DFT results

Q: What does PBEsol give for IrScSn in F$\bar{4}$3m, no. 216?
A: The elastic constant C$_{44}$ is 32.71 GPa, the free-carrier plasma energy averaged over all directions is 4.374 eV, the orientationally averaged ρλ figure of merit is 9.649 10⁻¹⁶ Ω m², the Poisson's ratio (Hill) is 0.365, the longitudinal sound velocity v$_l$ (polycrystalline) is 4.346 km s⁻¹ and the aggregate shear-wave velocity V$_S$ is 2.005 km s⁻¹.

Task: estimate the PET-OMAD-S (machine-learned potential) result for GaHf$_2$Zn$_3$ in R$\bar{3}$m, no. 166.
Answer: elastic constant C$_{44}$ 78.25 GPa, Poisson's ratio (Hill) 0.241, longitudinal sound velocity v$_l$ (polycrystalline) 4.499 km s⁻¹, aggregate shear-wave velocity V$_S$ 2.628 km s⁻¹ and θ$_D$ from the mean sound velocity 345.0 K

Q: What does PET-OMat-S (machine-learned potential) give for BaIr$_2$Ni in R3m, no. 160?
A: The elastic constant C$_{44}$ is 10.77 GPa and the Poisson's ratio (Hill) is 0.321.

Q: What does PET-MAD-S 1.6 (machine-learned potential) give for Cd$_3$N$_4$W in I$\bar{4}$2m, no. 121?
A: The elastic constant C$_{44}$ is 50.31 GPa, the Poisson's ratio (Hill) is 0.352, the longitudinal sound velocity v$_l$ (polycrystalline) is 4.717 km s⁻¹, the aggregate shear-wave velocity V$_S$ is 2.252 km s⁻¹ and the θ$_D$ from the mean sound velocity is 303.6 K.

Q: What does PBEsol give for AgHg$_2$InTe$_4$ in I$\bar{4}$2m, no. 121?
A: The elastic constant C$_{44}$ is 20.46 GPa, the Poisson's ratio (Hill) is 0.352, the longitudinal sound velocity v$_l$ (polycrystalline) is 2.988 km s⁻¹, the aggregate shear-wave velocity V$_S$ is 1.429 km s⁻¹ and the θ$_D$ from the mean sound velocity is 148.0 K.

Task: estimate the PET-MAD-S 1.6 (machine-learned potential) result for LuGeTe in P4/nmm.
Answer: elastic constant C$_{44}$ 43.72 GPa, Poisson's ratio (Hill) 0.203, longitudinal sound velocity v$_l$ (polycrystalline) 3.636 km s⁻¹, aggregate shear-wave velocity V$_S$ 2.221 km s⁻¹ and θ$_D$ from the mean sound velocity 253.5 K

Task: estimate the PET-MAD-S 1.6 (machine-learned potential) result for ordered Cd$_{0.6}$Zn$_{0.4}$Te in I$\bar{4}$m2, no. 119.
Answer: elastic constant C$_{44}$ 22.80 GPa, Poisson's ratio (Hill) 0.319, longitudinal sound velocity v$_l$ (polycrystalline) 3.360 km s⁻¹, aggregate shear-wave velocity V$_S$ 1.733 km s⁻¹ and θ$_D$ from the mean sound velocity 181.2 K

Q: What does PET-OMat-S (machine-learned potential) give for InB5P4As2 in P3m1 (remark: doubtful: the cell is unstable against strain in DFT)?
A: The elastic constant C$_{44}$ is 2.82 GPa and the Poisson's ratio (Hill) is 0.333.

Q: What does PET-OMat-S (machine-learned potential) give for GaB3N3P in R3m?
A: The elastic constant C$_{44}$ is 127.0 GPa, the Poisson's ratio (Hill) is 0.273, the longitudinal sound velocity v$_l$ (polycrystalline) is 9.377 km s⁻¹, the aggregate shear-wave velocity V$_S$ is 5.241 km s⁻¹ and the θ$_D$ from the mean sound velocity is 842.4 K.

Q: What does MACE-MPA-0 (machine-learned potential) give for As$_3$B$_2$Ga$_2$Sb in R3m, no. 160?
A: The elastic constant C$_{44}$ is 31.79 GPa, the Poisson's ratio (Hill) is 0.291, the hardness (Vickers, empirical estimate) is 5.584 GPa, the longitudinal sound velocity v$_l$ (polycrystalline) is 4.862 km s⁻¹, the aggregate shear-wave velocity V$_S$ is 2.641 km s⁻¹ and the θ$_D$ from the mean sound velocity is 323.9 K.

Task: estimate the PET-MAD-S 1.6 (machine-learned potential) result for LaMg$_4$ in I4/m, no. 87.
Answer: elastic constant C$_{44}$ 20.66 GPa, Poisson's ratio (Hill) 0.256, longitudinal sound velocity v$_l$ (polycrystalline) 4.548 km s⁻¹, aggregate shear-wave velocity V$_S$ 2.605 km s⁻¹ and θ$_D$ from the mean sound velocity 290.2 K

Task: estimate the MACE-MPA-0 (machine-learned potential) result for Ca$_2$Cl$_6$CsIn in R3, no. 146.
Answer: elastic constant C$_{44}$ 12.44 GPa, Poisson's ratio (Hill) 0.314, longitudinal sound velocity v$_l$ (polycrystalline) 3.538 km s⁻¹, aggregate shear-wave velocity V$_S$ 1.843 km s⁻¹ and θ$_D$ from the mean sound velocity 193.6 K